DFT results

Within rev-vdW-DF2//r²SCAN+rVV10, the reaction 1/2 Cl2(g) → Cl(surface) on clean GaAs(110) surface after uptake of 5.9 Cl atoms/nm² (1.35 nm² cell) (remark: r2SCAN+rVV10 missed its lab check on metals; a rebuilt layer, which a real surface needn't reach) is found to have a mean energy of reaction for building up this coverage from zero of -1.84 eV and an average reaction energy from 4.4 per nm² to this coverage of -2.09 eV.
Within HSE06//r²SCAN+rVV10, the reaction 1/2 H2(g) → H(surface) on clean AlN(10-10) surface after uptake of 13.0 H atoms/nm² (0.93 nm² cell) (remark: not checked against measurements) is found to have a mean energy of reaction for building up this coverage from zero of -0.84 eV and an average reaction energy from 8.6 per nm² to this coverage of -0.75 eV.
The reaction H(g) → H(surface) on H-covered Ni(100) at a coverage of 4.2 H atoms/nm², starting from the clean surface (0.96 nm² cell) was studied in RPBE//r²SCAN+rVV10 (remark: r2SCAN+rVV10 missed its lab check; a rebuilt layer, which a real surface needn't reach; its electronic state is in doubt), where its mean energy of reaction for building up this coverage from zero equals -2.73 eV.
Within r²SCAN+rVV10, the reaction H2O(g) → O(surface) + H2(g) on O-covered Cu(100) at a coverage of 1.0 O atoms/nm², starting from the clean surface (1.01 nm² cell) (remark: this method missed its lab check) is found to have a mean energy of reaction for building up this coverage from zero of 0.17 eV.
The reaction O(surface) + Cl2(g) → 2 Cl(surface) + 1/2 O2(g) on surface obtained from bare a-HfO2 by exchanging 7.5 O per nm² for 2 Cl apiece (1.20 nm² cell) was studied in rev-vdW-DF2//r²SCAN+rVV10 (remark: not checked against measurements; a rebuilt layer, which a real surface needn't reach; one patch of a glass that a learned potential made; the slab may be too thin), where its mean energy of reaction for building up this coverage from zero equals -0.20 eV.
The reaction OH(surface) + 1/2 F2(g) → F(surface) + 1/2 O2(g) + 1/2 H2(g) on hydroxylated β-Ga2O3(010) surface (5.8 terminal OH nm⁻², 5.8 bridging OH nm⁻²) after substitution of F for 8.7 OH nm⁻² (1.37 nm² cell) was studied in HSE06//r²SCAN+rVV10 (remark: not checked against measurements; a rebuilt layer, which a real surface needn't reach), where its mean energy of reaction for building up this coverage from zero equals -0.57 eV.
The reaction HBr(g) → Br(surface) + 1/2 H2(g) on initially bare Pt(111), after adsorbing 3.7 Br per nm² (0.80 nm² cell) was studied in RPBE//r²SCAN+rVV10 (remark: r2SCAN+rVV10 missed its lab check; r2SCAN+rVV10's magnetism here may be an artefact), where its mean energy of reaction for building up this coverage from zero equals -0.37 eV.
Within r²SCAN+rVV10, the reaction H(surface) + 1/2 Cl2(g) → Cl(surface) + 1/2 H2(g) on Si(111):H (one H per top Si atom) after 2.6 nm⁻² of the H is displaced by Cl (1.15 nm² cell) (remark: this method missed its lab check on metals) is found to have a mean energy of reaction for building up this coverage from zero of -1.83 eV.
Within rev-vdW-DF2//r²SCAN+rVV10, the reaction 1/2 O2(g) → O(surface) on initially bare Al(100), after adsorbing 25.1 O per nm² (1.27 nm² cell) (remark: r2SCAN+rVV10 missed its lab check; a rebuilt layer, which a real surface needn't reach) is found to have a mean energy of reaction for building up this coverage from zero of -5.02 eV and an average reaction energy from 18.9 per nm² to this coverage of -5.17 eV.
Within RPBE//r²SCAN+rVV10, the reaction NH3(g) → N(surface) + 3/2 H2(g) on N-covered Mo(110) at a coverage of 7.2 N atoms/nm², starting from the clean surface (0.84 nm² cell) (remark: r2SCAN+rVV10 missed its lab check) is found to have a mean energy of reaction for building up this coverage from zero of -0.51 eV.
Within rev-vdW-DF2//r²SCAN+rVV10, the reaction F(g) → F(surface) on initially clean Ge(100)-p(2×2) with buckled dimers after adsorption of 4.7 F atoms per nm² (1.28 nm² cell) (remark: r2SCAN+rVV10 missed its lab check on metals) is found to have a mean energy of reaction for building up this coverage from zero of -4.65 eV.
Within rev-vdW-DF2//r²SCAN+rVV10, the reaction 2 N(surface) + 3 H2O(g) → 3 O(surface) + 2 NH3(g) on O-substituted β-Si3N4(10-10) (initially bare, 2 N → 3 O per site, 4.5 sites/nm²) (1.32 nm² cell) (remark: not checked against measurements; a rebuilt layer, which a real surface needn't reach; the slab may be too thin) is found to have a mean energy of reaction for building up this coverage from zero of -6.14 eV and an average reaction energy from 3.0 per nm² to this coverage of -6.42 eV.